compound	space group	system	functional	volume [Å³ per atom]
tetragonal Ru4NbTa3	I4/mmm	-0.8% [110] uniaxial strain	PET-MAD-S 1.6 (machine-learned potential)	15.8